With r2SCAN, we obtain for α-In₂Se₃-type Al₂S₂Se QL, atomic order S-Al-S-Al-Se (bottom first) (a polar form but with AbBaC stacking, lattice not re-relaxed but taken from the polar form, the one with its fourfold metal below) (remark: not checked against measurements) an energy relative to the polar phase of 4.47 meV per 5-atom cell.